## NiCu2Sn (space group Amm2)
DFT-PBEsol results
Debye temperature ΘD from the average sound velocity: 329.4 K

## SnCsF2Br (space group Cm), -1.5% axial strain in the [010] direction
DFT-PBEsol results
lowest q = 0 optical phonon frequency ν_opt (minus sign if imaginary): 46.98 cm-1
direction-averaged optical dielectric constant: 3.305
static refractive index n(0) averaged over directions: 1.818

## Ga4Re3MnSi4 (space group I4mm), +3% axial strain in the [110] direction
mBJ results
theoretical lowest direct bandgap: 0.567 eV

## ZnRb2Cl4 (space group I4/mmm)
DFT-PBEsol results
electron band mass: 0.51 m_0

## Pd2RhSc (space group P4/mmm)
DFT-PBEsol results
remark: without LO-TO splitting
highest optical phonon frequency at Γ: 233 cm-1

## Nb4Al3 (space group P6/mmm)
PET-MAD-S 1.6 (machine-learned potential) results
Hill shear modulus: 104.9 GPa
Hill-averaged Young's modulus: 255.1 GPa
elastic stiffness constant C11: 278.5 GPa
elastic stiffness constant C12: 92.42 GPa
elastic stiffness constant C13: 67.54 GPa
elastic stiffness constant C33: 337.0 GPa

## Ca2TiPbO6 (space group Fm-3m)
DFT (r2SCAN) results
density ρ: 5.517 g cm⁻³
average distance from each atom to its closest neighbor: 2.125 Å
unit cell dimension a: 8.037 Å
⟨d⟩ from the Ca site to its 12 NNs: 2.843 Å

## Mg5Se3Te2 (space group Imm2)
DFT-PBEsol results
total (electronic + ionic) dielectric constant: 8

## NaK2SbS2Se2 (space group Fmm2)
PET-OMAD-S+D3(BJ) (machine-learned potential) results
E_f: -0.9 eV/atom

## Zn3Se2Te (space group C222)
DFT (r2SCAN) results
E_f: -0.6 eV/atom

## ordered Ge0.2Si0.8C (space group I-4m2)
hybrid DFT (HSE06) results
theoretical VBM–CBM gap: 2.2 eV

## Cu3Ti (space group Pm-3m)
HISS results
theoretical VBM–CBM gap: 0.0 eV